Calculated properties

Task: estimate the LDA result for Hf4TiC5 in Immm, orthorhombic.
Answer: density of states within about 0.2 eV of the Fermi energy 0.146 states/eV per atom

Q: What does r2SCAN give for β-disilver telluride (remark: doubtful)?
A: The density of states within about 0.4 eV of the Fermi energy is 0.040 states/eV per atom.

Q: What does SevenNet-l3i5 (machine-learned potential) give for HfTiO2 in P-6, hexagonal?
A: The bulk modulus K is 218 GPa.

Task: estimate the PBE result for CsO3Br in R3m, rhombohedral (remark: without LO-TO splitting).
Answer: highest optical phonon frequency at Γ 761 1/cm

Q: What does MACE-MPA-0 (machine-learned potential) give for Be5CdO6 in Cm?
A: The bulk modulus K is 116 GPa.

Task: estimate the PBEsol result for Zn2HfSnO6 in R3, rhombohedral (under an applied pressure of 4 GPa).
Answer: average electron effective mass 0.30 m0

Q: What does HSE06 give for FeCr2Se4 in Fd-3m, cubic?
A: The largest atomic spin magnetic moment is 3.473 μB.
Measurements on FeCr2Se4 (monoclinic, C2/m) find an ordered moment of 3.4 μB (for Fe, neutron diffraction).

Q: What does PBEsol give for monoclinic gallium sesquioxide (strained +2.25% in shear between [001] and [010])?
A: The average nearest-neighbor distance ⟨d_NN⟩ is 1.867 Å, the smallest first-neighbour distance of oxygen is 1.840 Å and the first-shell O bond distance (max.) is 2.107 Å.